formula	system	functional	remark	substitution energy (Si taken from solid Si, Ti returned to solid Ti) [eV]
Si in place of one Ti atom 4.7 Å below the Si-terminated C54-TiSi2(111) surface	axis convention a < b < c	BEEF-vdW on rescaled rev-vdW-DF2 geometries	the same calculation in rev-vdW-DF2 missed its lab check on pure metals; the clean surface is partly reconstructed	4.09